First-principles data

a film of crystalline Pd on HfO2, with 2 O/nm² at the interface was studied in r2SCAN with HSE06 band edges (remark: a learned potential made the glass; doubtful), where its p-type Schottky barrier equals 2.267 eV.
AuCu on GaN(10-10) was studied in r²SCAN, where its interface energy per unit area equals 1.62 J/m^2.
HfxZr1−xO2 (x = 0.6) in contact with 4H-SiC was studied in r2SCAN with hybrid band edges (remark: a learned potential made the glass; this method failed a lab check: barrier for electrons), where its barrier height for electrons going from 4H-SiC to Hf0.6Zr0.4O2 equals 0.579 eV.
BiAl0.75Sc0.25O3/LaAl0.25Sc0.75O3 on SrTiO3(001) was studied in a dielectric-dependent hybrid + spin-orbit coupling (remark: this method failed a lab check: barrier for electrons), where its barrier height for electrons going from BiAl0.75Sc0.25O3 to LaAl0.25Sc0.75O3 equals 2.430 eV.